{"formula": "tetragonal spinel Mn2FeO4", "xc": "r2SCAN+U", "Pugh's ratio B/G": 2.73, "compressional wave velocity [km/s]": 6.70, "shear wave velocity [km/s]": 3.33, "average elastic wave velocity vm [km/s]": 3.73, "T_Debye [K]": 499, "minimum phonon thermal conductivity [W/m·K]": 1.5}
{"formula": "CaP3", "sg": "C2/m", "xc": "DFT (r2SCAN)", "Pugh's ratio B/G": 2.02, "compressional wave velocity [km/s]": 5.88, "shear wave velocity [km/s]": 3.21, "average elastic wave velocity vm [km/s]": 3.58, "T_Debye [K]": 390, "minimum phonon thermal conductivity [W/m·K]": 0.92}
{"formula": "Rb3BiO3", "sg": "P213, no. 198", "xc": "DFT (r2SCAN)", "Pugh's ratio B/G": 2.23, "compressional wave velocity [km/s]": 2.48, "shear wave velocity [km/s]": 1.32, "average elastic wave velocity vm [km/s]": 1.47, "T_Debye [K]": 151, "minimum phonon thermal conductivity [W/m·K]": 0.34}
{"formula": "Y2Rh5P2", "sg": "P4/mmm, no. 123", "xc": "DFT (r2SCAN)", "remark": "metallic, and in good metals electrons carry most of the heat", "Pugh's ratio B/G": 1.87, "compressional wave velocity [km/s]": 5.60, "shear wave velocity [km/s]": 3.13, "average elastic wave velocity vm [km/s]": 3.48, "T_Debye [K]": 411, "minimum phonon thermal conductivity [W/m·K]": 1.0}
{"formula": "LaMgPd", "sg": "Pnma, no. 62", "xc": "DFT (r2SCAN)", "remark": "metallic, and in good metals electrons carry most of the heat", "Pugh's ratio B/G": 3.65, "compressional wave velocity [km/s]": 3.70, "shear wave velocity [km/s]": 1.66, "average elastic wave velocity vm [km/s]": 1.87, "T_Debye [K]": 193, "minimum phonon thermal conductivity [W/m·K]": 0.47}
{"formula": "BaRhIrGe2", "sg": "I-4m2, no. 119", "xc": "DFT (r2SCAN)", "remark": "metallic, and in good metals electrons carry most of the heat", "Pugh's ratio B/G": 1.58, "compressional wave velocity [km/s]": 3.90, "shear wave velocity [km/s]": 2.28, "average elastic wave velocity vm [km/s]": 2.53, "T_Debye [K]": 272, "minimum phonon thermal conductivity [W/m·K]": 0.61}
{"formula": "C13H14N2O3S", "sg": "P-1, no. 2", "xc": "r2SCAN+rVV10", "Pugh's ratio B/G": 2.42, "compressional wave velocity [km/s]": 3.79, "shear wave velocity [km/s]": 1.96, "average elastic wave velocity vm [km/s]": 2.19, "T_Debye [K]": 312, "minimum phonon thermal conductivity [W/m·K]": 0.98}
{"formula": "Si7C", "sg": "P-43m", "xc": "DFT (r2SCAN)", "Pugh's ratio B/G": 1.37, "compressional wave velocity [km/s]": 9.41, "shear wave velocity [km/s]": 5.72, "average elastic wave velocity vm [km/s]": 6.32, "T_Debye [K]": 728, "minimum phonon thermal conductivity [W/m·K]": 1.7}
{"formula": "MgC2", "sg": "P42/mnm, no. 136", "xc": "DFT (r2SCAN)", "Pugh's ratio B/G": 2.84, "compressional wave velocity [km/s]": 7.62, "shear wave velocity [km/s]": 3.73, "average elastic wave velocity vm [km/s]": 4.19, "T_Debye [K]": 534, "minimum phonon thermal conductivity [W/m·K]": 1.5}
{"formula": "Ni2HfSnO6", "sg": "R3, no. 146", "xc": "r2SCAN+U", "Pugh's ratio B/G": 2.17, "compressional wave velocity [km/s]": 6.44, "shear wave velocity [km/s]": 3.44, "average elastic wave velocity vm [km/s]": 3.85, "T_Debye [K]": 513, "minimum phonon thermal conductivity [W/m·K]": 1.5}
{"formula": "Hf3Mn2Pt", "sg": "P4/mmm, no. 123", "xc": "DFT (r2SCAN)", "remark": "metallic, and in good metals electrons carry most of the heat", "Pugh's ratio B/G": 2.20, "compressional wave velocity [km/s]": 4.55, "shear wave velocity [km/s]": 2.42, "average elastic wave velocity vm [km/s]": 2.71, "T_Debye [K]": 317, "minimum phonon thermal conductivity [W/m·K]": 0.81}
{"formula": "AgSbP2S6", "sg": "P-1, no. 2", "xc": "r2SCAN+rVV10", "Pugh's ratio B/G": 1.50, "compressional wave velocity [km/s]": 3.37, "shear wave velocity [km/s]": 2.01, "average elastic wave velocity vm [km/s]": 2.22, "T_Debye [K]": 235, "minimum phonon thermal conductivity [W/m·K]": 0.52}